Simulation summary

[r²SCAN+rVV10] SiO₂(101) (α-cristobalite, 4.9 single silanols/nm²), band of the bend of OH bonded to Si (mixed with the Si-O stretch of OH bonded to Si; one mode per cell) at the reacting site before the step La-O-H* + Hf(NMe2)4 → La-O-Hf(NMe2)3* + HNMe2 (earlier: LaCp3 binds at O-H and loses Cp as CpH, then H2O replaces the grafted group's Cp with OH, releasing CpH (twice)), slab model with a cell area of 1.6 nm² (remark: such values missed their lab check in r2SCAN+rVV10; other bonds also changed, which the equation doesn't show): harmonic vibrational frequency = 870 cm-1